First-principles data

At the DFT-r2SCAN level, As2 C1 Hf4 N1 (P-3m1, trigonal) shows an electrons per atom (filled shells, As 4p) of 3.7, a band centre from the Fermi level (filled shells, As 4p) of -3.28 eV, an electrons per atom (filled shells, N 2p) of 4.1 and a band centre from the Fermi level (filled shells, N 2p) of -5.41 eV. According to r²SCAN+rVV10, ordered GeSe1.5S0.5 (Cm, monoclinic) has an electrons per atom (filled shells, Ge 4s) of 1.3, a band centre from the valence band top (filled shells, Ge 4s) of -9.32 eV, an electrons per atom (filled shells, Ge 4p) of 2.2, an electrons per atom (filled shells, Se 4p) of 4.4, a band centre from the valence band top (filled shells, Se 4p) of -2.05 eV and an electrons per atom (filled shells, S 3p) of 4.5. According to DFT-r2SCAN, C1 Cr3 (Cmcm, orthorhombic) has an electrons per atom (filled shells, Cr 3d) of 5.1, a band centre from the Fermi level (filled shells, Cr 3d) of -2.51 eV, an electrons per atom (filled shells, C 2p) of 3.4 and a band centre from the Fermi level (filled shells, C 2p) of -5.19 eV. According to DFT-r2SCAN, In1 La1 Mg1 (Imma, orthorhombic) has an electrons per atom (filled shells, La 5d) of 2.4, a band centre from the Fermi level (filled shells, La 5d) of -1.45 eV, an electrons per atom (filled shells, La 4f) of 0.1, a band centre from the Fermi level (filled shells, La 4f) of -0.91 eV, an electrons per atom (filled shells, In 5s) of 1.3 and a band centre from the Fermi level (filled shells, In 5s) of -5.54 eV. At the DFT-r2SCAN level, Cs1 F1 O3 Se1 (P21/c, monoclinic) shows an electrons per atom (filled shells, Cs 5p) of 6.0, a band centre from the valence band top (filled shells, Cs 5p) of -5.00 eV, an electrons per atom (filled shells, Se 4p) of 1.5, a band centre from the valence band top (filled shells, Se 4p) of -4.84 eV, an electrons per atom (filled shells, O 2p) of 4.9 and a band centre from the valence band top (filled shells, O 2p) of -1.60 eV. At the DFT-r2SCAN level, Hf4 Sc3 (P63/m, hexagonal) shows an electrons per atom (filled shells, Sc 3d) of 1.8, a band centre from the Fermi level (filled shells, Sc 3d) of -0.96 eV, an electrons per atom (filled shells, Hf 5d) of 3.1 and a band centre from the Fermi level (filled shells, Hf 5d) of -1.39 eV. At the DFT-r2SCAN level, Al5 Ga8 Zn1 (I-4, tetragonal) shows an electrons per atom (filled shells, Zn 3d) of 10, a band centre from the Fermi level (filled shells, Zn 3d) of -7.71 eV, an electrons per atom (filled shells, Ga 4s) of 1.2, a band centre from the Fermi level (filled shells, Ga 4s) of -6.09 eV, an electrons per atom (filled shells, Ga 4p) of 2.1 and a band centre from the Fermi level (filled shells, Ga 4p) of -4.12 eV. At the DFT-r2SCAN level, Ni2Zn3Sn2 (P63/mmc) shows an electrons per atom (filled shells, Sn 5p) of 3.1 and a band centre from the Fermi level (filled shells, Sn 5p) of -3.54 eV. At the DFT-r2SCAN level, Ag1 Au1 La6 (I4/mmm, tetragonal) shows an electrons per atom (filled shells, Au 5d) of 9.5 and a band centre from the Fermi level (filled shells, Au 5d) of -4.69 eV. According to r²SCAN+rVV10, Ba1 Bi2 Pt1 (Cmmm, orthorhombic) has an electrons per atom (filled shells, Ba 5p) of 6.0, a band centre from the Fermi level (filled shells, Ba 5p) of -14.18 eV, an electrons per atom (filled shells, Pt 5d) of 9.2, a band centre from the Fermi level (filled shells, Pt 5d) of -3.42 eV, an electrons per atom (filled shells, Bi 6s) of 1.8 and a band centre from the Fermi level (filled shells, Bi 6s) of -11.28 eV. At the DFT-r2SCAN level, C2 Cs1 O6 Tl2 (P-1, triclinic) shows an electrons per atom (filled shells, C 2p) of 1.4, a band centre from the Fermi level (filled shells, C 2p) of -6.36 eV, an electrons per atom (filled shells, O 2p) of 4.7 and a band centre from the Fermi level (filled shells, O 2p) of -3.65 eV. At the DFT-r2SCAN level, Pb1 S4 Sc2 (Pnma, orthorhombic) shows an electrons per atom (filled shells, Pb 6s) of 2.0, a band centre from the valence band top (filled shells, Pb 6s) of -6.74 eV, an electrons per atom (filled shells, Pb 6p) of 1.4, an electrons per atom (filled shells, Sc 3d) of 1.6, an electrons per atom (filled shells, S 3p) of 4.8 and a band centre from the valence band top (filled shells, S 3p) of -2.08 eV. According to DFT-r2SCAN, La1 Pd6 Sb4 (P-6m2, hexagonal) has an electrons per atom (filled shells, Sb 5s) of 1.6, a band centre from the Fermi level (filled shells, Sb 5s) of -10.24 eV, an electrons per atom (filled shells, Sb 5p) of 3.4 and a band centre from the Fermi level (filled shells, Sb 5p) of -4.06 eV. At the r²SCAN+rVV10 level, Ba1 Cu1 Gd1 Se3 (Cmcm, orthorhombic) shows an electrons per atom (filled shells, Ba 5p) of 6.0, a band centre from the valence band top (filled shells, Ba 5p) of -13.02 eV, an electrons per atom (filled shells, Gd 5d) of 2.0, an electrons per atom (filled shells, Gd 4f) of 7.1, a band centre from the valence band top (filled shells, Gd 4f) of -4.88 eV and an electrons per atom (filled shells, Cu 3d) of 9.8. At the r²SCAN+rVV10 level, Cl4 K1 Mg1 Rb1 (I4mm, tetragonal) shows an electrons per atom (filled shells, Rb 4p) of 6.0, a band centre from the valence band top (filled shells, Rb 4p) of -8.39 eV, an electrons per atom (filled shells, K 3p) of 6.0, a band centre from the valence band top (filled shells, K 3p) of -11.41 eV, an electrons per atom (filled shells, Cl 3p) of 5.8 and a band centre from the valence band top (filled shells, Cl 3p) of -1.12 eV. At the DFT-r2SCAN level, LaMgAuZn2 (Imm2) shows an electrons per atom (filled shells, Zn 3d) of 10 and a band centre from the Fermi level (filled shells, Zn 3d) of -7.39 eV. At the DFT-r2SCAN level, Ag2 Au3 Mg2 (C2/m, monoclinic) shows an electrons per atom (filled shells, Ag 4d) of 9.9, a band centre from the Fermi level (filled shells, Ag 4d) of -5.05 eV, an electrons per atom (filled shells, Au 5d) of 9.8 and a band centre from the Fermi level (filled shells, Au 5d) of -4.76 eV. At the r²SCAN+rVV10 level, Ba8 Bi5 Pd1 (I-4, tetragonal) shows an electrons per atom (filled shells, Ba 5p) of 6.0, a band centre from the Fermi level (filled shells, Ba 5p) of -13.44 eV, an electrons per atom (filled shells, Pd 4d) of 9.8, a band centre from the Fermi level (filled shells, Pd 4d) of -1.60 eV, an electrons per atom (filled shells, Bi 6s) of 1.8 and a band centre from the Fermi level (filled shells, Bi 6s) of -9.39 eV. At the DFT-r2SCAN level, Ba5Si3 (P4/ncc) shows an electrons per atom (filled shells, Ba 5p) of 6.0, a band centre from the Fermi level (filled shells, Ba 5p) of -14.11 eV, an electrons per atom (filled shells, Si 3p) of 4.1 and a band centre from the Fermi level (filled shells, Si 3p) of -1.30 eV. According to DFT-r2SCAN, Ge1 S5 Sc5 (C2/m, monoclinic) has an electrons per atom (filled shells, Sc 3d) of 1.8, an electrons per atom (filled shells, Ge 4s) of 1.4, a band centre from the Fermi level (filled shells, Ge 4s) of -8.92 eV, an electrons per atom (filled shells, Ge 4p) of 3.4, a band centre from the Fermi level (filled shells, Ge 4p) of -2.21 eV and an electrons per atom (filled shells, S 3p) of 4.8. At the DFT-r2SCAN level, Al4 Cu2 Hf3 (C2/m, monoclinic) shows an electrons per atom (filled shells, Hf 5d) of 3.2, a band centre from the Fermi level (filled shells, Hf 5d) of -2.22 eV, an electrons per atom (filled shells, Cu 3d) of 9.7, a band centre from the Fermi level (filled shells, Cu 3d) of -3.50 eV, an electrons per atom (filled shells, Al 3p) of 2.4 and a band centre from the Fermi level (filled shells, Al 3p) of -3.09 eV. According to DFT-r2SCAN, Fe3 Pd1 Sb8 (P2/m, monoclinic) has an electrons per atom (filled shells, Sb 5p) of 3.3 and a band centre from the Fermi level (filled shells, Sb 5p) of -3.27 eV. According to DFT-r2SCAN, Zr2Pt5Si3 (Cmc21) has an electrons per atom (filled shells, Zr 4d) of 3.0, a band centre from the Fermi level (filled shells, Zr 4d) of -3.02 eV, an electrons per atom (filled shells, Pt 5d) of 8.9, a band centre from the Fermi level (filled shells, Pt 5d) of -4.28 eV, an electrons per atom (filled shells, Si 3p) of 3.0 and a band centre from the Fermi level (filled shells, Si 3p) of -4.61 eV. At the r²SCAN+U level, manganosite (manganous oxide) shows an electrons per atom (filled shells, Mn 3d) of 5.2, a band centre from the valence band top (filled shells, Mn 3d) of -2.55 eV, an electrons per atom (filled shells, O 2p) of 5.3 and a band centre from the valence band top (filled shells, O 2p) of -3.73 eV.